First-principles data

- lithium tantalum niobium oxide Li<sub>2</sub>TaNbO<sub>6</sub> (No. 146), (0001)-plane biaxial strain: -1%: DFT (PBEsol) direction-averaged hole mass m<sub>h</sub> (harmonic mean) 1.843 m₀